First-principles data

SnPtSSe<sub>3</sub> [Pm] by HSE06 → theoretical max. energy gap near E<sub>F</sub> 0.658 eV, theoretical E<sub>LUMO</sub> − E<sub>HOMO</sub> 0.658 eV
L10 NiFe [P4/mmm], (101) surface, 10.3 Å film by revPBE → magnetic moment 1.69 μB per atom